Calculated properties

amorphous InGaZnO4, O atom (neighbours Zn at 1.85 Å (which has 3 O), Zn at 1.97 Å (5 O), In at 2.09 Å (5 O); 2.97 Å from the defect) at an O vacancy (charge +2; the missing O was bonded to 2 In, 1 Ga and 1 Zn; nearest metals Zn at 2.5 Å, In at 2.5 Å, Ga at 2.7 Å, In at 2.8 Å and Zn at 3.1 Å), 1 eV broadening, energy scale calibrated to ZnO's measured peak by LAK with a full core hole on r2SCAN geometries (remark: not checked against measurements; a learned potential made the glass) → peak cross-section of the O K-edge absorption (1st of 4 peaks) 1.01 Mb, peak cross-section of the O K-edge absorption (2nd of 4 peaks) 0.59 Mb, peak cross-section of the O K-edge absorption (3rd of 4 peaks) 0.55 Mb, peak cross-section of the O K-edge absorption (4th of 4 peaks) 0.50 Mb